| Formula | System | Functional | Remark | Shift of the onset of the O K-edge absorption (relative to the same atom without the defect) [eV] | Shift of the centroid of the O K-edge absorption (relative to the same atom without the defect) [eV] |
|---|---|---|---|---|---|
| amorphous InGaZnO$_{4}$ | O atom (neighbours Ga at 1.93 Å (which has 4 O), In at 2.16 Å (5 O), In at 2.17 Å (6 O), In at 2.34 Å (6 O); 2.5 Å from the defect) at an O vacancy (charge 0; the missing O was bonded to 3 In and 1 Ga; nearest metals In at 1.8 Å, In at 2.0 Å, In at 2.2 Å, Ga at 2.4 Å and Ga at 3.3 Å) | r2SCAN with a full core hole | such values missed their lab check; a learned potential made the glass | -0.41 | -0.16 |
| a-In–Ga–Zn–O with cation ratio In:Ga:Zn = 1:1:2 | O atom (neighbours Ga at 1.83 Å (which has 4 O), Zn at 2.16 Å (5 O), Zn at 2.18 Å (5 O), In at 2.19 Å (5 O); 3.35 Å from the defect) at an O vacancy (charge +2; the missing O was bonded to 2 In and 2 Zn; nearest metals Zn at 1.7 Å, In at 2.6 Å, Ga at 3.0 Å, Zn at 3.1 Å and Zn at 3.2 Å) | LAK with a full core hole on r2SCAN geometries | such values missed their lab check; a learned potential made the glass; includes a lasting rearrangement of the glass | -0.42 | 0.09 |
| a-In–Ga–Zn–O with cation ratio In:Ga:Zn = 10:1:1 | O atom (neighbours In at 2.08 Å (which has 5 O), In at 2.17 Å (5 O), In at 2.31 Å (6 O), In at 2.42 Å (6 O); 2.47 Å from the defect) at an O vacancy (charge +2; the missing O was bonded to 4 In; nearest metals In at 2.3 Å, In at 2.4 Å, In at 2.4 Å, In at 2.8 Å and In at 3.4 Å) | r2SCAN with a full core hole | such values missed their lab check; a learned potential made the glass | -0.89 | 0.45 |
| amorphous In-Ga-Zn oxide (In:Ga:Zn = 1:3:6) | O atom (neighbours Ga at 1.90 Å (which has 3 O), Ga at 1.90 Å (4 O), Zn at 2.01 Å (4 O); 2.37 Å from the defect) at an O vacancy (charge 0; the missing O was bonded to 1 Ga and 3 Zn; nearest metals Zn at 2.1 Å, Zn at 2.1 Å, Zn at 2.5 Å, Ga at 2.6 Å and Ga at 3.1 Å) | r2SCAN with a full core hole | such values missed their lab check; a learned potential made the glass | 0.29 | -0.23 |
| a-In–Ga–Zn–O with cation ratio In:Ga:Zn = 3:1:1 | O atom (neighbours In at 2.10 Å (which has 5 O), In at 2.12 Å (6 O), In at 2.12 Å (5 O); 2.23 Å from the defect) at an O vacancy (charge +2; the missing O was bonded to 3 In; nearest metals In at 2.2 Å, In at 2.2 Å, In at 2.7 Å, In at 3.4 Å and In at 3.6 Å) | r2SCAN with half a core hole | such values missed their lab check; a learned potential made the glass; includes a lasting rearrangement of the glass | 0.21 | -0.30 |
| amorphous indium-zinc oxide (1:3 In:Zn) | O atom (of a hydroxyl; neighbours Zn at 2.05 Å (which has 4 O), Zn at 2.06 Å (4 O), Zn at 2.08 Å (5 O); H at 0.985 Å; 0.98 Å from the defect) at interstitial H (charge +1; as a hydroxyl; nearest metals Zn at 2.5 Å, Zn at 2.5 Å, Zn at 2.6 Å, Zn at 2.6 Å and Zn at 2.6 Å) | r2SCAN with half a core hole | such values missed their lab check; a learned potential made the glass; includes a lasting rearrangement of the glass | 1.66 | 1.39 |
| a-In–Ga–Zn–O with cation ratio In:Ga:Zn = 5:1:6 | O atom (of a hydroxyl; neighbours Zn at 2.10 Å (which has 4 O), In at 2.25 Å (6 O), In at 2.32 Å (6 O); H at 0.973 Å; 0.97 Å from the defect) at interstitial H (charge +1; as a hydroxyl; nearest metals Zn at 2.3 Å, Zn at 2.5 Å, In at 2.5 Å, In at 2.7 Å and In at 2.9 Å) | r2SCAN with half a core hole | such values missed their lab check; a learned potential made the glass | 2.29 | 1.33 |
| a-In–Ga–Zn–O with cation ratio In:Ga:Zn = 4:1:1 | O atom (neighbours Ga at 1.90 Å (which has 5 O), In at 2.12 Å (5 O), In at 2.17 Å (5 O), In at 2.35 Å (5 O); 3.16 Å from the defect) at an O vacancy (charge +2; the missing O was bonded to 2 In and 2 Zn; nearest metals In at 2.0 Å, Zn at 2.4 Å, In at 2.7 Å, Zn at 2.8 Å and In at 3.4 Å) | r2SCAN with a full core hole | such values missed their lab check; a learned potential made the glass; includes a lasting rearrangement of the glass | -0.07 | 0.05 |